Calculated properties

* Zn2SSe (P63mc): HSE06 computed band gap 2.66 eV
* H4KPd2Rb3 (Amm2, no. 38), -0.8% [010] uniaxial strain: HSE06 computed band gap 1.56 eV
* RhCu5 (Cmmm), +3.6% shear strain between [100] and [001]: HSE06 density of states within about 0.2 eV of the Fermi energy 0.266 states/eV per atom, total energy per atom referenced to zero strain 3.059 meV atom⁻¹, shearing stress (τ) 2.312 GPa
* Cd4HgSeTe4 (R3m, no. 160): Stillinger-Weber (force field) compression modulus 45 GPa
* AlO6Sc2Y (R-3, no. 148): HSE06 computed minimum direct band gap 6.245 eV
* Hf2SSeSn2 (P4mm, no. 99): N12 lowest Γ-point phonon frequency excluding acoustic modes (imaginary reported as negative) 61.21 cm^-1
* Cd4Bi (P-3m1): PBEsol V/N 23.7 Å3/atom
* NaPSe3 (C2/m, no. 12): PBEsol (remark: doubtful) me* 0.65 m0
* Ga3Os (P42/mnm, no. 136), P = 9 GPa: TASK computed minimum direct band gap 1.394 eV
* Mn4SiSn3Y2 (Amm2, no. 38): SevenNet-l3i5 (machine-learned potential) (remark: not the ground state) V/N 19.0 Å3/atom
* Co5Gd2IrPt4 (Immm, no. 71): HISS (remark: doubtful: the cell isn't fully relaxed) density of states within about 0.4 eV of the Fermi energy 0.317 states/eV per atom, spin polarisation of the electronic states near the Fermi level 1.32 %, largest local magnetic moment (spin contribution) 6.984 μB, GdIr3Pt2–GdCo3Pt2 mixing energy (P6/mmm endmembers as reference) -32.61 meV atom⁻¹
* CuSnBiTe (R3m): MS-PBEl V/N 31.2 Å3/atom